Crystal  Space group  Case  Theory  Remark  Result  experimental value
ZrTiS₂Se₂  P3m1  bromine incorporated on the sulfur sublattice (Br_S) (next to 3 Ti), substituted fraction x = 1/8  PBE  doubtful: it includes the strain energy of another functional's geometry  substitutional energy -0.29 eV  -
AuCuO  Cmme  neutral copper interstitial (Cuᵢ), calculated in a cell of 24 atoms  PBEsol+U  doubtful  net magnetic moment of the simulation cell (spin only) 0.000 Bohr magnetons; maximum site-projected spin moment 0.000 Bohr magnetons  -
A15 Nb₃Al  -  indium incorporated on the aluminum sublattice (In_Al), substituted fraction x = 1/8  r²SCAN  -  electronic density of states near the Fermi level (within about 0.4 eV) 1.176 states/eV per atom  -
Ti₂AlC MAX phase  -  (11-20) surface, 4.6 Å thick  optB88-vdW  doubtful: it includes the strain energy of another functional's geometry  E_surf 2.68 J/m²  -
Fe₂AlB₂ MAB phase  -  neutral aluminum-site vacancy (V_Al), calculated in a cell of 25 atoms  PBE  -  maximum atomic displacement in the host lattice 0.071 Å  -
GaAlN2  -  (11-20) film, about 8 Å thick, with In for the outermost Al  HSE06@PBE  -  calculated E_g^dir 2.532 eV  -
Co2Si  Pnma  (010) surface, 7.4 Å film  PBE  -  electronic density of states near the Fermi level (within about 0.2 eV) 0.933 states/eV per atom; degree of spin polarisation around E_F -46.53 %; maximum site-projected spin moment 1.217 Bohr magnetons  -
SbGaSe₂S  Pm  -  LDA  doubtful: it includes the strain energy of another functional's geometry  formation enthalpy -0.37 eV atom⁻¹  -
wurtzite GaN  -  phosphorus incorporated on the nitrogen sublattice (P_N), substituted fraction x = 1/18  HSE06@PBE  -  calculated widest DOS gap near the Fermi level E_F 2.674 eV; calculated HOMO-LUMO gap 2.674 eV  undoped GaN (P63mc): band gap 3.4 eV (bulk)
Bi₃Se₄  R-3m  2D slab, 2-layer  PBE+D3  -  cleavage energy 0.39 J/m²  -
MnSnGe  P4/nmm  (100) surface, 10.8 Å thick  PBE  not the ground state  mean nearest-neighbour distance 2.580 Å; geometric slab thickness excluding atomic radii 9.223 Å; min. internuclear distance 2.449 Å  -
ZnCd₃Te₂Se₂  Fmm2  -  r²SCAN  -  reciprocal of the direction-averaged inverse hole effective mass 0.230 mₑ; G_H 16.95 GPa; Young's modulus (Voigt–Reuss–Hill average) 45.48 GPa; maximum zone-centre phonon frequency ω_max of the modelled cell 186.3 1/cm; energy relative to the composition-weighted average of Cd₂TeSe and Zn₂TeSe in their P-4m2 forms 4.206 meV/atom; Poisson's ratio ν_H in the Hill approximation 0.342  -